DFT results

r²SCAN-D4/SMD//B3LYP-D4 gives Si-Si scission by F⁻(aq) (Si model cluster: SiH(OH)<sub>2</sub>-SiH<sub>3</sub>) (associative pathway, 3 additional explicit waters, etchant concentration 1 mol/L) (remark: this method missed its lab check) a Gibbs energy of activation at 25 °C taken as the largest increase from the reactants or any preceding minimum of 44.0 kJ mol⁻¹ and a decadic logarithm of the Eyring–Polanyi rate per bond in s⁻¹ at 25 °C with etchant at 1 mol dm⁻³ of 5.1.
LC-ωPBE-D3(BJ)/SMD//B3LYP-D4 gives the Si-N bond-breaking reaction of the SiON model cluster Si(OSiH<sub>3</sub>)<sub>3</sub>-NHSiH<sub>3</sub> by acid hydrolysis with H<sub>3</sub>O⁺ as the aqueous etchant (associative pathway, 3 additional explicit waters, etchant concentration 1 mol/L) (remark: this method missed its lab check; ωB97M-V's Si-N barriers are far below those from measured etch rates) a Gibbs energy of activation at 25 °C taken as the largest increase from the reactants or any preceding minimum of 54.5 kJ mol⁻¹ and a decadic logarithm of the Eyring–Polanyi rate per bond in s⁻¹ at 25 °C with etchant at 1 mol dm⁻³ of 3.2.
PBE0-D3(BJ)/SMD//B3LYP-D4 predicts that aqueous-phase Si–H scission of SiF<sub>3</sub>-H by HF (associative pathway, 3 additional explicit waters, etchant concentration 1 mol/L) (remark: this method missed its lab check) has a Gibbs energy of activation at 25 °C taken as the largest increase from the reactants or any preceding minimum of 48.2 kJ mol⁻¹ and a decadic logarithm of the Eyring–Polanyi rate per bond in s⁻¹ at 25 °C with etchant at 1 mol dm⁻³ of 4.3.
r²SCAN-D4/SMD//B3LYP-D4 predicts that the H<sub>2</sub>SO<sub>4</sub>-facilitated splitting of the Si–N linkage of Si(OH)<sub>3</sub>-NHSiH<sub>3</sub> (a molecular model of silicon nitride) by water in aqueous media (3 more waters included explicitly, 1 mol dm⁻³ etchant with its components already associated, proceeds associatively, not by the lowest path found) (remark: this method missed its lab check; ωB97M-V's Si-N barriers are far below those from measured etch rates) has a Gibbs energy of activation at 25 °C taken as the largest increase from the reactants or any preceding minimum of 27.1 kJ mol⁻¹.
LC-ωPBE-D3(BJ)/SMD//B3LYP-D4 gives the aqueous cleavage of the Si-N bond of SiCl(OH)2-NHSiH3 (a cluster model of nitride with leftover Cl) by H3PO4 (associative pathway, 3 additional explicit waters, etchant concentration 1 mol/L) (remark: this method missed its lab check; ωB97M-V's Si-N barriers are far below those from measured etch rates) a Gibbs energy of activation at 25 °C taken as the largest increase from the reactants or any preceding minimum of 41.5 kJ mol⁻¹ and a decadic logarithm of the Eyring–Polanyi rate per bond in s⁻¹ at 25 °C with etchant at 1 mol dm⁻³ of 5.5.
LC-ωPBE-D3(BJ)/SMD//B3LYP-D4 gives the aqueous cleavage of the Si-O bond of Si(SiH3)3-OH (a cluster model of silicon) by HF2⁻ (associative pathway, 3 additional explicit waters, etchant concentration 1 mol/L) (remark: this method missed its lab check) a Gibbs energy of activation at 25 °C taken as the largest increase from the reactants or any preceding minimum of 61.9 kJ mol⁻¹ and a decadic logarithm of the Eyring–Polanyi rate per bond in s⁻¹ at 25 °C with etchant at 1 mol dm⁻³ of 1.9.
ωB97M-V/SMD//B3LYP-D4 gives the aqueous oxidation of the Si-Si bond of SiH(SiH3)2-SiH3 (a cluster model of silicon) by H2O2 with F⁻ (3 additional explicit water molecules, 1 M preassociated etchant, stepwise oxidation) (remark: this method missed its lab check) a Gibbs energy of activation at 25 °C taken as the largest increase from the reactants or any preceding minimum of 107.3 kJ mol⁻¹ and a log10 of the reaction rate per bond in 1/s from the Eyring equation at 25 °C with the preassociated etchant complex at 1 M of -6.0.
ωB97M-V/SMD//B3LYP-D4 predicts that the aqueous cleavage of the Si-O bond of SiH-O at a corner of the cage Si4O6, whose other corners bear H (a cluster model of hydrogen silsesquioxane) by H3PO4 (associative pathway, 3 additional explicit waters, etchant concentration 1 mol/L) (remark: this method missed its lab check) has a Gibbs energy of activation at 25 °C taken as the largest increase from the reactants or any preceding minimum of 44.5 kJ mol⁻¹, a decadic logarithm of the Eyring–Polanyi rate per bond in s⁻¹ at 25 °C with etchant at 1 mol dm⁻³ of 5.0 and a log10 of the bimolecular Eyring rate constant per bond (L mol⁻¹ s⁻¹, 25 °C, dilute limit) of 5.0.
ωB97M-V/SMD//B3LYP-D4 predicts that the reaction in which H<sub>2</sub>O<sub>2</sub> oxidizes the Si-Si bond of the silicon model cluster Si(OH)<sub>2</sub>F-SiH<sub>3</sub> in water (1 M etchant, +3 explicit H2O, multi-step oxidation) (remark: this method missed its lab check) has a Gibbs energy of activation at 25 °C taken as the largest increase from the reactants or any preceding minimum of 82.1 kJ mol⁻¹, a decadic logarithm of the Eyring–Polanyi rate per bond in s⁻¹ at 25 °C with etchant at 1 mol dm⁻³ of -1.6 and a log10 of the bimolecular Eyring rate constant per bond (L mol⁻¹ s⁻¹, 25 °C, dilute limit) of -1.6.
PBE0-D3(BJ)/SMD//B3LYP-D4 predicts that the aqueous cleavage of the Si-N bond of Si(SiH3)(NH2)2-NHSiH3 (a cluster model of silicon-rich nitride) by water (helped by H3PO4) (3 additional explicit water molecules, 1 M etchant, associative mechanism, second alternative to the lowest pathway found) (remark: this method missed its lab check; ωB97M-V's Si-N barriers are far below those from measured etch rates) has a Gibbs energy of activation at 25 °C taken as the largest increase from the reactants or any preceding minimum of 66.9 kJ mol⁻¹.
ωB97M-V/SMD//B3LYP-D4 predicts that the aqueous cleavage of the Si-N bond of Si(NH2)3-NHSiH3 (a cluster model of silicon nitride) by water (helped by NH4⁺) (3 further explicit waters, etchant at 1 mol/L, associative path) (remark: this method missed its lab check; probably overstates the barrier, as another protonated group would leave first; ωB97M-V's Si-N barriers are far below those from measured etch rates) has a Gibbs energy of activation at 25 °C taken as the largest increase from the reactants or any preceding minimum of 49.6 kJ mol⁻¹ and a decadic logarithm of the Eyring–Polanyi rate per bond in s⁻¹ at 25 °C with etchant at 1 mol dm⁻³ of 4.1.
ωB97M-V/SMD//B3LYP-D4 predicts that the splitting of the silicon–fluorine bond of Si(SiH<sub>3</sub>)<sub>3</sub>–F (a cluster mimicking silicon etched with a halogen) by solvent water with assistance from HF (adduct-free direct alternative to the lowest reaction path identified, at 1 M etchant with 3 more explicit waters) (remark: this method missed its lab check) has a Gibbs energy of activation at 25 °C taken as the largest increase from the reactants or any preceding minimum of 75.7 kJ mol⁻¹.